Computed values

1. Hg$_{2}$Cd$_{2}$ZnTe$_{5}$ in #119: r2SCAN+rVV10 nearest neighbours (Zn–Te) 2.67 Å, nearest neighbours (Cd–Te) 2.81 Å, nearest neighbours (Hg–Te) 2.81 Å
2. MnVS$_{4}$ in #12: r2SCAN+rVV10 nearest neighbours (Mn–S) 2.34 Å, nearest neighbours (V–S) 2.36 Å
3. Nb$_{3}$B$_{3}$C in #63: r2SCAN nearest neighbours (B–B) 1.80 Å, nearest neighbours (Nb–C) 2.13 Å, nearest neighbours (Nb–B) 2.35 Å
4. Ba$_{4}$Ru$_{3}$O$_{10}$ in #64: r2SCAN nearest neighbours (Ru–O) 1.91 Å, nearest neighbours (Ba–O) 2.61 Å
5. α-Ta2C in P-3m1: r2SCAN nearest neighbours (Ta–C) 2.19 Å
6. Ti$_{2}$V$_{2}$C$_{3}$ in #12: r2SCAN nearest neighbours (V–C) 2.00 Å, nearest neighbours (Ti–C) 2.11 Å
7. BaZn(CN$_{2}$)$_{2}$ in #61: r2SCAN nearest neighbours (C–N) 1.23 Å, nearest neighbours (Zn–N) 1.99 Å, nearest neighbours (Ba–N) 2.87 Å
8. Ca3Ag3Al in C2/m: r2SCAN nearest neighbours (Ag–Al) 2.59 Å, nearest neighbours (Ag–Ag) 2.78 Å, nearest neighbours (Ca–Ag) 3.13 Å
9. BiMoS in #12: r2SCAN+rVV10 nearest neighbours (Mo–S) 2.35 Å, nearest neighbours (Bi–Mo) 2.96 Å
10. SrSnBi in Cmcm: r2SCAN+rVV10 nearest neighbours (Sn–Bi) 2.94 Å, nearest neighbours (Sr–Bi) 3.32 Å
11. C$_{14}$H$_{9}$F$_{3}$N$_{3}$ in #2: r2SCAN+rVV10 nearest neighbours (C–H) 1.08 Å, nearest neighbours (C–N) 1.32 Å, nearest neighbours (C–F) 1.33 Å, nearest neighbours (N–N) 1.36 Å
12. TaNb3S8 in R-3m: r2SCAN+rVV10 nearest neighbours (Ta–S) 2.46 Å, nearest neighbours (Nb–S) 2.48 Å
13. dimolybdenum carbide in #58: r2SCAN nearest neighbours (Mo–C) 2.10 Å
14. 2H-AgNiO2 in P63/mmc: r2SCAN nearest neighbours (Ni–O) 1.95 Å, nearest neighbours (Ag–O) 2.08 Å
15. zinc oxide in #216: r2SCAN nearest neighbours (Zn–O) 1.97 Å
16. ordered In$_{0.875}$Ga$_{0.125}$P in #216: r2SCAN+rVV10 nearest neighbours (Ga–P) 2.41 Å, nearest neighbours (In–P) 2.52 Å
17. Ir$_{2}$Al$_{9}$ in #14: r2SCAN nearest neighbours (Ir–Al) 2.46 Å
18. NaAg$_{2}$IrBr$_{8}$ in #2: r2SCAN+rVV10 nearest neighbours (Ir–Br) 2.48 Å, nearest neighbours (Ag–Br) 2.57 Å, nearest neighbours (Na–Br) 2.90 Å
19. Magnéli phase Ti$_{6}$O$_{11}$: r2SCAN+U nearest neighbours (Ti–O) 1.80 Å
20. Hg$_{2}$ZnF$_{8}$ in #2: r2SCAN+rVV10 nearest neighbours (Zn–F) 1.94 Å, nearest neighbours (Hg–F) 2.05 Å
21. CuCrP2S6 in P21/c: r2SCAN+rVV10 nearest neighbours (P–S) 2.01 Å, nearest neighbours (Cu–S) 2.19 Å, nearest neighbours (Cr–S) 2.43 Å
22. CaPdF$_{6}$ in #148: r2SCAN nearest neighbours (Pd–F) 1.91 Å, nearest neighbours (Ca–F) 2.27 Å
23. Sc$_{5}$GeS$_{4}$ in #87: r2SCAN nearest neighbours (Sc–Ge) 2.63 Å, nearest neighbours (Sc–S) 2.63 Å
24. Mg$_{2}$VBr$_{6}$ in #162: r2SCAN+U+rVV10 nearest neighbours (V–Br) 2.65 Å, nearest neighbours (Mg–Br) 2.67 Å
25. Cs$_{2}$PuAs$_{2}$O$_{6}$ in #12: r2SCAN+rVV10 nearest neighbours (As–O) 1.77 Å, nearest neighbours (Pu–O) 2.24 Å, nearest neighbours (Cs–O) 3.05 Å
26. TiP-type HfP in P63/mmc: r2SCAN nearest neighbours (Hf–P) 2.56 Å
27. BeZnSi2P4 in I-4: r2SCAN nearest neighbours (Be–P) 2.20 Å, nearest neighbours (Si–P) 2.25 Å, nearest neighbours (Zn–P) 2.34 Å
28. BiSbAs$_{2}$ in #160: r2SCAN+rVV10 nearest neighbours (Sb–As) 2.72 Å, nearest neighbours (Bi–As) 2.78 Å
29. YBiOS$_{2}$ in #129: r2SCAN+rVV10 nearest neighbours (Y–O) 2.24 Å, nearest neighbours (Bi–S) 2.51 Å
30. YCrTeO$_{6}$ in #163: r2SCAN+U nearest neighbours (Te–O) 1.93 Å, nearest neighbours (Cr–O) 1.99 Å, nearest neighbours (Y–O) 2.30 Å
31. Na$_{2}$B$_{12}$I$_{12}$ in #2: r2SCAN+rVV10 nearest neighbours (B–B) 1.78 Å, nearest neighbours (B–I) 2.16 Å, nearest neighbours (Na–I) 3.20 Å
32. Ti$_{3}$S$_{4}$ in #176: r2SCAN nearest neighbours (Ti–S) 2.41 Å